Within DFT (PBEsol), TaV3N4 (space group Cmm2) is found to have an elastic Debye temperature of 850.3 K.

ZrAuGa2 (space group No. 123) was studied in DFT (PBEsol), where its elastic Debye temperature equals 298.8 K.

Within DFT-LDA, HfZrCO (space group No. 123) is found to have an elastic Debye temperature of 536.4 K.

PtPd2Ga (space group Fmmm) was studied in PET-MAD-S 1.6 (machine-learned potential), where its elastic Debye temperature equals 264.2 K.

Within DFT (PBEsol), WIr2In (space group No. 123) is found to have an elastic Debye temperature of 337.4 K.

In3AlP3Sb (space group Cm) was studied in SevenNet-l3i5 (machine-learned potential), where its elastic Debye temperature equals 274.1 K.

Within DFT (PBEsol), AlWCN (space group No. 156) is found to have an elastic Debye temperature of 421.1 K.

Within PET-MAD-S 1.6+D3(BJ) (machine-learned potential), Sr2MgP2 (space group No. 36) is found to have an elastic Debye temperature of 345.9 K.

Within DFT (PBEsol), Fe3In (space group Pm-3m) is found to have an elastic Debye temperature of 387.0 K.

ZrRhCoAl (space group No. 216) was studied in DFT (PBEsol) (remark: not the ground state), where its elastic Debye temperature equals 384.9 K.

NbRh2Al (space group P4/mmm) was studied in DFT (PBEsol), where its elastic Debye temperature equals 474.2 K.

Ta2MoRh (space group No. 123) was studied in DFT (PBEsol), where its elastic Debye temperature equals 326.6 K.